compound	space group	theory	result	lab value
RuSn₂Y₂	C2/m	r²SCAN	real part of the relative permittivity at 633 nm 2.0; imaginary permittivity ε″ at 633 nm 17	-
BaSrRh2Ge2	P4mm	r²SCAN+rVV10	spectral width of the indefinite-permittivity range 0.00 eV; absorptive part ε_2 of the interband dielectric function averaged from 800 to 2500 nm 20	-
Bi₂PtSe	R3̄m	r²SCAN+rVV10	imaginary part of the interband dielectric function at 3 eV 14; imaginary part of the interband dielectric function at 5 eV 3.9	-
AlC₂TiW₂	P6₃/mmc	r²SCAN	nearest-neighbour bond length d(W–C) 2.12 angstrom; nearest-neighbour bond length d(Ti–C) 2.15 angstrom; nearest-neighbour bond length d(W–Al) 2.79 angstrom	-
ordered Ge₀.₅Si₀.₅	C2/m	r²SCAN	valence-band separation E_v1 − E_v2 0.00 eV	-
Ni₄Ta₃	I4/mmm	r²SCAN	nearest-neighbour bond length d(Ta–Ni) 2.57 angstrom	-
BrClSi	Cc	r²SCAN+rVV10	average Si Bader charge 1.43 e; average Br Bader charge -0.67 e; average Cl Bader charge -0.76 e	-
Br₄I₂Rb₂Te	I4/mmm	HSE06	calculated direct gap E_g^dir 2.45 eV; calculated E_g (with SOC) 1.81 eV; calculated E_g^dir (with SOC) 2.27 eV	-
CuLa₄N₂	Cmcm	r²SCAN	number of electrons in occupied 5d states per La atom 1.9; La 5d-band center vs. E_F (occupied states) -1.90 eV; number of electrons in occupied 4f states per La atom 0.2; La 4f-band center vs. E_F (occupied states) -1.98 eV; number of electrons in occupied 3d states per Cu atom 9.7; Cu 3d-band center vs. E_F (occupied states) -3.20 eV	-
InO₆SbZn₂	C2/c	r²SCAN	conduction-band density-of-states effective mass 0.26 mₑ; effective DOS N_c (T = 300 K) 3.4e+18 per cm³; spacing of the two lowest CBs 2.93 eV; effective mass of holes 2.7 mₑ; hole density-of-states effective mass 3.4 mₑ; effective density of states in the valence band at 300 K 1.5e+20 per cm³	-
Al₉Ca₅	R3̄m	r²SCAN	⟨V_Bader⟩(Ca) 15.3 Å^3; ⟨V_Bader⟩(Al) 26.5 Å^3	-
C₁₆H₁₇NO₄	P2₁	r²SCAN with spin–orbit coupling	r2SCAN band gap with spin-orbit coupling 3.66 eV	-
B₂Co₃Gd	P6/mmm	r²SCAN	magnetic moment per atom 0.00 μB per atom	saturation moment per atom 1.15 μB
C₁₂H₁₂Br₂N₂Zn	P1̄	HSE06	calculated bandgap 4.62 eV	-
CoSb2-type IrN₂	-	r²SCAN	elastic stiffness C11 798 GPa; elastic stiffness C12 138 GPa; elastic stiffness C13 181 GPa; elastic stiffness C22 868 GPa; elastic stiffness C23 121 GPa; elastic stiffness C33 780 GPa	-
Er2OS2	P21/c	r²SCAN	conduction-band density-of-states effective mass 5.7 mₑ; effective DOS N_c (T = 300 K) 3.4e+20 per cm³; spacing of the two lowest CBs 0.00 eV; effective mass of holes 1.1 mₑ; hole density-of-states effective mass 1.3 mₑ; effective density of states in the valence band at 300 K 3.8e+19 per cm³	-
Al₆Hf₂Si	C2/m	r²SCAN	EFG V_zz (Hf) -7.12 ×10²¹ V/m²; Hf quadrupolar asymmetry parameter η_Q 0.89; unsigned quadrupole coupling constant (QCC) of Hf 580 MHz; highest pure quadrupole resonance frequency of hafnium 114 MHz; EFG V_zz (Si) 7.93 ×10²¹ V/m²; Si quadrupolar asymmetry parameter η_Q 0.21	-
NaHoGeO4	Pnma	r²SCAN	EFG V_zz (Na) 1.28 ×10²¹ V/m²; Na quadrupolar asymmetry parameter η_Q 0.41; unsigned quadrupole coupling constant (QCC) of Na 3.22 MHz; highest pure quadrupole resonance frequency of sodium 1.65 MHz; EFG V_zz (Ge) 6.15 ×10²¹ V/m²; Ge quadrupolar asymmetry parameter η_Q 0.95	-
Sc2Zn2In	P4/mbm	r²SCAN	average Sc Bader charge 1.47 e; average Zn Bader charge -1.13 e; average In Bader charge -0.69 e	-
AtCaCl	C2/m	r²SCAN+rVV10 shifted to the HSE06 gap	direct absorption edge (α = 1 μm⁻¹) 4.61 eV; calculated energy difference ΔE (absorption onset minus band gap) 0.18 eV; direct absorption edge (α = 10 μm⁻¹) 4.93 eV; direct contribution to the absorption coefficient at 589 nm 0.00 per μm; maximum theoretical PV efficiency for a 0.5-micrometer-thick absorber (direct absorption only) 0.0 %	-
Au₂NiPtSn₆	P2₁/c	r²SCAN	atomic volume 22.2 Å³ per atom	-
MgNiO₆Pt₂	Cmmm	r²SCAN+U	c-axis hole mass m_h,c 0.92 mₑ; hole effective mass along b 14 mₑ; a-axis hole mass m_h,a 34 mₑ	-
Bi₆CaPd₆	Immm	r²SCAN	imaginary part of the interband dielectric function at 3 eV 12; imaginary part of the interband dielectric function at 5 eV 7.5	-
ordered Cs₀.₅Na₀.₅Ge	P2₁/c	r²SCAN	⟨V_Bader⟩(Cs) 42.5 Å^3; ⟨V_Bader⟩(Na) 10.6 Å^3; ⟨V_Bader⟩(Ge) 38.1 Å^3	-